We ran PBE on HfSi2O6 (C222) (-2% uniaxial strain along [010]) and found that its me* is 0.57 m_0. We ran LDA on TiNbO4 (#65) (remark: doubtful: it includes the strain energy of another functional's geometry) and found that its enthalpy of formation is -3.12 eV atom⁻¹. We ran PBEsol on Ba3SiS (#156) (at 2 GPa) (remark: doubtful) and found that its cell length c is 8.120 Å and its mean first-shell distance at the Ba site is 3.466 Å. We ran LDA on Pb2ZrSnO6 (#107) (-0.5% biaxial strain in the (001) plane) and found that its calculated lowest direct band-gap energy E_dir is 2.673 eV. When WNbSe2Te2 (#156) (-0.8% biaxial strain in the (0001) plane) is calculated with rev-vdW-DF2 (remark: doubtful), the DOS within ~0.4 eV of EF is 0.499 states/eV per atom. We ran PBE on MgCdTe2 (#156) and found that its calculated band gap is 1.27 eV. We ran LDA on MoCu5 (#167) (-1.5% biaxial strain in the (0001) plane) and found that its calculated band gap is 0.00 eV. We ran PBE on GaNbTe2 (#164) and found that its enthalpy of formation is -0.23 eV atom⁻¹.